r²SCAN gives ThRh₂Ga (P6₃/mmc, no. 194) a ΔEf of -0.92 eV per atom.

r²SCAN predicts that MgWPd₆ (P4/mmm, no. 123) has a ΔEf of -0.30 eV per atom.